First-principles data

compound & space group & functional & result \\
\hline
Y2Ni3 & Fdd2 & r2SCAN meta-GGA & mean Bader charge (Y) 1.50 e; mean Bader charge (Ni) -1.00 e \\
triclinic K₂PbSi₄O₁₀ & P-1 & r2SCAN meta-GGA & mean Bader charge (K) 0.88 e; mean Bader charge (Pb) 1.42 e; mean Bader charge (Si) 3.33 e; mean Bader charge (O) -1.65 e \\
tetragonal MnAu₄ & I4/mmm & r2SCAN meta-GGA & mean Bader charge (Mn) 1.01 e; mean Bader charge (Au) -0.25 e \\
YTiIr2 & Fm-3m & r2SCAN meta-GGA & mean Bader charge (Y) 1.66 e; mean Bader charge (Ti) 1.53 e; mean Bader charge (Ir) -1.59 e \\